Simulation summary

Pb substituting for Sn (PbSn) in a sheet of PtSnHfSe6 (1 in 4) was studied in HSE06 hybrid DFT, where its calculated maximum gap around the Fermi energy equals 1.040 eV and its calculated gap between the highest occupied and lowest unoccupied levels equals 1.040 eV.
Within r2SCAN meta-GGA, the AlCr(110) surface (Imma) (3.7 Å film) (remark: doubtful: it includes the strain energy of another functional's geometry) is found to have a specific surface energy of 2.5 J m-2.
Within HSE12s, the Rh8Nb(001) surface (I4/mmm) (5.7 Å film) is found to have a vacuum work function of 4.7 eV.
A neutral H interstitial defect (H_{i}) in PdTe4 (P-1) (30-atom cell) was studied in r2SCAN+D3(BJ), where its mean density of states in a window of roughly ±0.4 eV centred on E_F equals 0.483 states/eV per atom.
the Ni3Mn(0001) surface (R-3m) (10.1 Å film) was studied in PBEsol+DMFT, where its maximum long-time d-shell magnetic moment in the paramagnetic phase equals 3.683 μ_B and its largest instantaneous d-shell magnetic moment equals 3.803 μ_B.
A neutral vacant Ir site (VIr) (4-fold site) in Ir7Y4Ge6 (Im-3m) (34-atom cell, from the pure elements) was studied in HSE06 hybrid DFT (remark: doubtful: it includes the strain energy of another functional's geometry), where its ΔE_f equals 1.9 eV.
the Al2Ta3ZrC2(11-20) surface (P3m1) (4.7 Å film) was studied in r2SCAN+SOC, where its calculated bandgap equals 0.0 eV.
V substituting for Si in Cu2SiS3 (Cmc21) (1 in 6) was studied in HSE06 hybrid DFT (remark: doubtful), where its calculated maximum gap around the Fermi energy equals 0.795 eV. In the lab, undoped Cu2SiS3 (phase not stated) shows a band gap of 2.56 eV.
Ag substituting for Li in ferroelectric LiNbO3 (R3c) (1 in 8) was studied in r2SCAN meta-GGA, where its a-axis lattice constant equals 5.212 Å, its c lattice constant equals 13.90 Å, its average distance from the dopant site to its 6 nearest neighbors equals 2.454 Å and its relative change in volume per atom equals 3.068 %.
Within MACE-MPA-0 (machine-learned potential), Ni4Co (I4/m) is found to have a K_0 of 219 GPa.
Ni6Rh3V2Ta (C2/m) was studied in DFT (PBEsol), where its mean density of states in a window of roughly ±0.4 eV centred on E_F equals 0.921 states/eV per atom, its shear modulus (VRH average) equals 125.2 GPa, its E_Hill equals 322.8 GPa, its maximum zone-centre vibrational frequency of the computational cell equals 273.0 cm⁻¹, its mixing energy relative to VRhNi2 and TaRhNi2 in the P4/mmm structure equals 9.672 meV atom⁻¹ and its ν (Hill average) equals 0.289.
ordered InSe0.75S0.25 (P3m1) was studied in vdW-DF-cx (remark: doubtful: it includes the strain energy of another functional's geometry), where its enthalpy of formation equals -0.5 eV/atom.
Within DFT (PBEsol), K substituting for Hf (KHf) in Ni2HfSi2 (I4/mmm) (1 in 5) is found to have a substitution energy E_sub of 4.1 eV.
MnCs2Br6 (Fm-3m) was studied in r2SCAN meta-GGA (remark: doubtful), where its orientationally averaged effective hole mass (harmonic average) equals 1.409 m0.
Within DFT (PBEsol), Ga substituting for Si (GaSi) in NiIrSi (F-43m) (1 in 8) is found to have a substitution energy E_sub of 1.7 eV.
Within r2SCAN+D3(BJ), 1T-VSe2 is found to have an a-axis lattice constant of 3.401 Å and a c lattice constant of 6.077 Å. As measured, VSe2 (P-3m1) has a = 3.355, c = 6.134 Å (CdI2 type).
Hg substituting for Al (HgAl) in rhombohedral perovskite AlLaO3 (1 in 14) was studied in MACE-MPA-0 (machine-learned potential), where its substitution energy E_sub equals 9.7 eV.
Within HSE06 hybrid DFT, AgBO2 (C2/c) is found to have a V/N of 13 Å³ per atom.
Within DFT (PBEsol), Na substituting for Mg in karrooite (MgTi2O5) (Cmcm) (1 in 6) (remark: doubtful: the moment doesn't fit the electron count, so bands are partly filled on this k-mesh) is found to have a total spin moment per cell of 0.552 μ_B and a highest spin magnetic moment among all atomic sites of 0.062 μ_B.
Within PET-MAD-S 1.6 (machine-learned potential), a neutral vacant Ge site (VGe) (site 1 of 4) in Y4Ge7 (P21) (44-atom cell, Y-rich) (remark: doubtful) is found to have a ΔE_f of -1.3 eV.
the InZnScMg(110) surface (F-43m) (7.2 Å film) was studied in HSE06 hybrid DFT, where its mean density of states in a window of roughly ±0.2 eV centred on E_F equals 0.460 states/eV per atom.
A neutral Hf antisite on the Au site (HfAu) in SnAuHf4N2 (P-6m2) (32-atom cell, from the pure elements) was studied in r2SCAN+D3(BJ), where its ΔE_f equals 1.6 eV.
Within DFT (PBEsol), Cr substituting for Cu (CrCu) in chalcopyrite AlCuTe2 (1 in 8) is found to have a substitution energy E_sub of 1.4 eV.
Within r2SCAN+D3(BJ), the SnZnNb4C2(11-20) surface (P-6m2) (7.9 Å film) is found to have a calculated bandgap of 0.0 eV.